DFT results

compound; space group; functional; remark; formation energy per atom [eV atom⁻¹]
Li2GaAlO4; Pc; PBE+D4; -; -2.43
H6LiNaSi; F-43m, cubic; PBEsol+D3(BJ); -; -0.14
Ti3HfSi4; Pmmm; DFT-PBEsol; -; -0.58
GePt4Si3; Pmc21, orthorhombic; DFT-PBE; doubtful: it includes the strain energy of another functional's geometry; -0.60
GeLaNO2; I212121, orthorhombic; DFT-r2SCAN; -; -2.06
KGaSiO4; P63; DFT (LDA); -; -2.71
LaO7ScSi2; C2, monoclinic; DFT-PBEsol; -; -3.26
N2NbTi; P-6m2, hexagonal; PET-OMAD-S (machine-learned potential); -; -1.52
BaEuNi4P4; C2/m, monoclinic; PET-OMat-S (machine-learned potential); -; -0.80
BiGa4Sb3; Cm, monoclinic; PBE+D3; doubtful: it includes the strain energy of another functional's geometry; -0.10
NbMoN2; P-3m1; AM05; -; -1.03
SrCaVO4; I4mm; DFT-r2SCAN; doubtful: it includes the strain energy of another functional's geometry; -3.04
Bi2Cu3In3N2; P4mm, tetragonal; DFT-PBE; -; 0.39
SbTaF8; Cmmm; RPBE; doubtful: it includes the strain energy of another functional's geometry; -2.57
Ge2NiPt; Pmc21, orthorhombic; PET-OMat-S (machine-learned potential); -; -0.38
BiNb; I41md, tetragonal; PW91; -; 0.27